Calculated properties

Calculations on the reaction B2H6 → B2H6* (in which its B-H bond parts) on amorphous Si3N4 with 4.3 NH2 and 4.3 NH per nm² (1.16 nm² cell, gas at 10 Pa) with transition-state theory on ωB97M-V//r²SCAN+rVV10 (remark: r2SCAN+rVV10 missed its lab check on sticking probabilities; its edge-sharing tetrahedra may be unusually reactive; one patch of a glass that a learned potential made; other bonds change too; the slab has a lower form) yield a log10 of the backward rate constant (s⁻¹) at 250 °C of 6.4.
Calculations on the reaction O-H* + Hf(NO3)4 → O-Hf(NO3)3* + HNO3 on hydroxylated monoclinic ZrO2 (-111) surface with a bridging OH density of 4.5 nm⁻² (1.33 nm² cell, gas at 10 Pa) with transition-state theory on r²SCAN+rVV10 (remark: this method missed its lab check on sticking probabilities; a higher saddle may lie on the way; a lower path may exist; the saddle may be that of another motion) yield a log10 of the backward rate constant (s⁻¹) at 250 °C of 12.2 and a log10 of the reaction probability at 250 °C of 0.0.
With transition-state theory on optB88-vdW//r²SCAN+rVV10, we obtain for the reaction O-H* + MoO2Cl2 → O-MoO2Cl* + HCl on TiN(111), with a full layer of O in the places of the next N, and H on one O in three (0.93 nm² cell, gas at 10 Pa) (remark: r2SCAN+rVV10 missed its lab check on sticking probabilities; the path was followed in a higher electronic state) a log10 of the backward rate constant (s⁻¹) at 250 °C of 7.1 and a log10 of the reaction probability at 250 °C of -1.2.
Calculations on the reaction acetone → acetone* (bound by its C and its O) on amorphous Al2O3 with 7.2 OH per nm² (1.11 nm² cell, gas at 10 Pa) with transition-state theory on r²SCAN+rVV10 (remark: this method missed its lab check on sticking probabilities; a lower path may exist; one patch of a glass that a learned potential made; the slab has a lower form) yield a log10 of the backward rate constant (s⁻¹) at 250 °C of 6.7.
Calculations on the reaction O-H* + MoCl5 → O-MoCl4* + HCl on amorphous Ta2O5 surface with an OH density of 4.7 nm⁻² (1.27 nm² cell, gas at 10 Pa) with transition-state theory on rev-vdW-DF2//r²SCAN+rVV10 (remark: this method missed its lab check on sticking probabilities; a higher saddle may lie on the way; one patch of a glass that a learned potential made; other bonds change too; the slab has a lower form; with estimated vibrations) yield a log10 of the backward rate constant (s⁻¹) at 250 °C of 12.1 and a log10 of the reaction probability at 250 °C of 0.0.
Calculations on the reaction Ru(chd)(CO)3 → Ru(chd)(CO)2* + CO* (Ru(chd)(CO)3 = tricarbonyl(1,3-cyclohexadiene)ruthenium) at a full inhibitor layer of butanethiol (bound by BuSH → C4H9S* + ½ H2; 5.7 per nm²) on clean Ru(0001) (1.57 nm² cell, gas at 10 Pa) with transition-state theory on rev-vdW-DF2//r²SCAN+rVV10 (remark: not checked against measurements; a spectator ligand has slipped on or left its metal; from a constrained structure, not a true saddle; the inhibitors move aside, over an unknown barrier; the top may be a constrained point on the way into the layer; with estimated vibrations) yield a log10 of the backward rate constant (s⁻¹) at 250 °C of -8.0.
Calculations on the reaction O-H* + Ru(EtCp)2 → O-Ru(EtCp)* + EtCpH (Ru(EtCp)2 = bis(ethylcyclopentadienyl)ruthenium) at a full inhibitor layer of acetic acid (bound by AcOH + OH* → C2H3O2* + H2O; 6.7 per nm²), less one molecule per cell, on amorphous HfO2 surface with an OH density of 6.7 nm⁻² (1.19 nm² cell, gas at 10 Pa) with transition-state theory on r²SCAN+rVV10 (remark: not checked against measurements; a surface atom is drawn up, over an unknown barrier; an unconfirmed saddle; one patch of a glass that a learned potential made; other bonds change too; with estimated vibrations) yield a log10 of the backward rate constant (s⁻¹) at 250 °C of 7.9.
Calculations on the reaction C5H7O2* + H2O → Hacac + OH* at a full inhibitor layer of acetylacetone (enol) (bound by Hacac → C5H7O2* + ½ H2; 3.3 per nm²) on bare Mo(110) (1.54 nm² cell, gas at 10 Pa) with transition-state theory on rev-vdW-DF2//r²SCAN+rVV10 (remark: r2SCAN+rVV10 missed its lab check on layers' densities and losses; a higher saddle may lie on the way; the reference surface relaxed to a lower form; with estimated vibrations) yield a log10 of the backward rate constant (s⁻¹) at 250 °C of 11.0 and a log10 of the reaction probability at 250 °C of -11.9.
With transition-state theory on rev-vdW-DF2//r²SCAN+rVV10, we obtain for the reaction Ru(chd)(CO)3 → RuC8H7O2* + H* + CO* (in which further bonds part too; Ru(chd)(CO)3 = tricarbonyl(1,3-cyclohexadiene)ruthenium) on clean Cu(111) (0.88 nm² cell, gas at 10 Pa) (remark: this method missed its lab check on sticking probabilities; a lower, reacted state exists; other bonds change too; with estimated vibrations) a log10 of the backward rate constant (s⁻¹) at 250 °C of -0.1.
With transition-state theory on rev-vdW-DF2//r²SCAN+rVV10, we obtain for the reaction O-H* + Hf(MeCp)2Me2 → O-Hf(MeCp)2Me* + CH4 (Hf(MeCp)2Me2 = dimethylbis(methylcyclopentadienyl)hafnium) at a full inhibitor layer of (dimethylamino)trimethylsilane (bound by SiMe3(NMe2) + H* → SiC3H9* + C2H7N; 2.8 per nm²) on amorphous SiO2 with 4.1 OH per nm² (1.45 nm² cell, gas at 10 Pa) (remark: not checked against measurements; a spectator ligand has slipped on or left its metal; from a constrained structure, not a true saddle; one patch of a glass that a learned potential made; the slab has a lower form; with estimated vibrations) a log10 of the backward rate constant (s⁻¹) at 250 °C of 3.8.
With transition-state theory on optB88-vdW//r²SCAN+rVV10, we obtain for the reaction WCl5 → WCl4* + Cl* at a full inhibitor layer of butanethiol (bound by BuSH → C4H9* + S* + ½ H2; 2.7 per nm²) on clean W(110) (1.48 nm² cell, gas at 10 Pa) (remark: not checked against measurements; from a constrained structure, not a true saddle; the inhibitors move aside, over an unknown barrier; the rate leaves out the wait in a deeper state, so may be far too fast; the top may be a constrained point on the way into the layer; with estimated vibrations) a log10 of the backward rate constant (s⁻¹) at 400 °C of 2.9.
With transition-state theory on r²SCAN+rVV10, we obtain for the reaction N-H* + HfCpCl3 → N-Hf(C5H5)Cl2* + HCl (HfCpCl3 = trichloro(cyclopentadienyl)hafnium) on AlN(0001), with NH2 on three in four of the top Al atoms and NH3 on the rest (1.00 nm² cell, gas at 10 Pa) (remark: this method missed its lab check on sticking probabilities; the adsorbed by-product has given its proton to another atom; the polar slab has an unscreened field) a log10 of the backward rate constant (s⁻¹) at 250 °C of 9.2.